Crystal	Space group	Case	Method	Remark	Result	experiment
trigonal C12 Ge2 Hf1 Th1	P3m1, no. 156	-	PBEsol	-	magnetic moment per atom 0.0 Bohr magnetons per atom	-
orthorhombic Cs1 Ga1 Sb2	Pna2$_{1}$, no. 33	wavelength: 670, thickness: 2000, diameter: 20, bias: 3, gap: HSE06, bands: semilocal	a photodiode's simulation (drift-diffusion, with HSE06's gap and AMSET on r2SCAN's bands)	-	QE at 670 nm 0.00 %; efficiency-bandwidth product 0.00 GHz	-
tetragonal As1 B2 P1	I$\bar{4}$2d, no. 122	-	r2SCAN	-	D$_{calc}$ 4.19 g/cm^3; energy relative to the most stable decomposition products 17 meV atom⁻¹; cohesive energy E$_{c}$ 4.95 eV/atom	-
trigonal Ba1 Cd1 Te2	P3m1, no. 156	-	r2SCAN+rVV10	without LO-TO splitting	top zone-centre optical mode 173 cm^-1	-
Pd2Pt	Immm	(012) surface	r2SCAN+rVV10	-	surface energy γ 2.1 J/m2	-
rhombohedral Ba2 Bi1 Cd1 O6	R$\bar{3}$, no. 148	-	r2SCAN	-	Fermi velocity (RMS average) 3.06 10⁵ m/s; Drude plasma frequency for E ∥ a 2.42 eV; ω$_{p}$,b 2.42 eV; plasma frequency ω$_{p}$ along c 2.65 eV	-
tetragonal Bi1 F2 Sr2	I4/mmm, no. 139	-	r2SCAN+rVV10	-	width of the transparency window above the lowest plasmon 1.15 eV; hyperbolic window width ΔE 2.24 eV; metric chroma (C*) 65; lightness index L* 82; a* -13; CIE 1976 colour parameter b* 63	-
cubic Er1 Hg1	Pm$\bar{3}$m, no. 221	(211) surface	r2SCAN	-	vacuum work function 3.5 eV	-
monoclinic yttrium arsenate	P2$_{1}$/c, no. 14	-	r2SCAN	-	κ$_{L}$ along the highest-κ direction at 300 K (r2SCAN, BTE) 3.34 W m-1 K-1; lattice heat conductivity over linear thermal expansivity (λ$_{lat}$/α) at 300 K with the r2SCAN functional 0.46 MW/m	-
hexagonal Mg1 Nb2 O4	P6$_{3}$/mmc, no. 194	-	r2SCAN	-	ion-clamped dielectric constant 7.86; lowest optical phonon frequency ω$_{opt}$(Γ) 29 cm^-1; highest optical phonon frequency for q → 0 including the nonanalytic term 788 cm^-1	-
rhombohedral Mg1 Ni1 O2	R$\bar{3}$m, no. 166	temperature: 300	Boltzmann equation in the hybrid HSE06	-	average phonon linewidth-to-frequency ratio at 300 K from the Boltzmann transport equation with HSE06 1.18 %; proportion of lattice thermal conductivity due to interband phonon tunnelling at 300 K (Boltzmann transport, HSE06) 1.15 %	-
cubic C2 Na1 Si1	F$\bar{4}$3m, no. 216	-	r2SCAN	-	bulk modulus 81 GPa	-
InGa2N3	Cc	-	r2SCAN+rVV10	-	volume 13 Å^3/atom	-
cubic Pt1 Si1 Ti1	F$\bar{4}$3m, no. 216	temperature: 900, bands: hse06, carriers: holes, doping: 19	AMSET without the carriers' screening of phonons (r2SCAN's bands fitted to HSE06's, with spin-orbit coupling)	-	μ$_{h}$ (AMSET, 900 K) 12 cm2/V·s; hole mobility μ$_{h}$ at 900 K along the second-highest-mobility axis (AMSET) 12 cm2/V·s; polar optical phonon (POP) fraction of intrinsic hole scattering at 900 K 88 %; hole POP scattering rate at 900 K (undoped crystal) 82.7 per ps; hole mobility at p = 10¹⁹ cm⁻³ and 900 K (AMSET) 11 cm2/V·s; AMSET electrical conductivity at 900 K for a hole concentration of 10¹⁹ cm⁻³ 17 S/cm	-
ZrSiO4	I41/amd	temperature: 300, grain: 20	Boltzmann equation in r2SCAN	-	directionally averaged lattice thermal conductivity κ$_{L}$ at 300 K from the r2SCAN phonon BTE 21.49 W m-1 K-1; κ$_{lat}$ along the lowest-conductivity axis (T = 300 K, BTE, r²SCAN) 20.16 W m-1 K-1; r2SCAN Boltzmann-transport lattice thermal conductivity anisotropy (highest/lowest direction) at 300 K 1.20; average phonon broadening relative to mode frequency at 300 K from the BTE with the r2SCAN functional 0.89 %; off-diagonal share of the lattice thermal conductivity at 300 K from r2SCAN Boltzmann transport 1.68 %; mean phonon thermal conductivity κ$_{ph}$ at 300 K and 20 nm grain size calculated with the r2SCAN functional 7.4 W m-1 K-1	thermal conductivity 0.05 W/(cm K), or 5 W/(m K) (zircon, ceramic)
cubic Ga4 Ge1 Li1 O8	F$\bar{4}$3m, no. 216	-	r2SCAN, from the Fermi surface	-	mean plasma frequency 2.45 eV	-